First-principles data

BaMgSeSO8 [R3], at 2.5 GPa by CHGNet 0.3.0 (machine-learned potential) => volume 13.3 Å³ per atom
CsMg3ZnPAs2 [Pmm2, #25] by PBEsol => volume 24.6 Å³ per atom